Simulation summary

crystal; space group; case; functional; result
SiO₂ (silica); Pna2₁; (010)-oriented surface, thickness t = 10.6 Å; PBEsol; "mean distance to the nearest neighbour 1.597 Å; distance between the film's outermost nuclei 9.552 Å; shortest distance between two atoms 1.525 Å"
TiTaC₂(11-20) surface; R-3m; thickness t = 9.3 Å; PBE; density of states within about 0.2 eV of the Fermi level 0.377 states/eV per atom